Calculated properties

1. a-SiO2 with F at an areal density of 4.1 × 10¹⁴ cm⁻², etch step (*O)SiF3 + HF(g) + HF(g) → *OH + HF(g) + SiF4(g) (HF breaking the last Si-O back bond, with a second HF as the proton's relay; once the site has reacted with 2 HF), initial d(Si-F) = 1.56, 1.57, 1.57 Å and d(Si-O) = 1.60 Å at the reacting Si, 1.60 Å bond broken, cell area 1.45 nm²: transition-state theory on HSE06-D3(BJ)//r2SCAN+rVV10 with a ωB97M-V cluster correction (remark: r2SCAN+rVV10 missed its lab check on barriers; one patch of a glass that a learned potential made; one site of one small amorphous model; the surface is metastable, as it has a lower form) log10 of the rate constant of crossing the barrier in s⁻¹ (from the adsorbed state, 25 °C) -10.8, log10 of the rate constant of crossing the barrier in s⁻¹ (from the adsorbed state, 250 °C) -1.7, log10 of the rate constant of crossing the barrier in s⁻¹ (from the adsorbed state, 600 °C) 3.2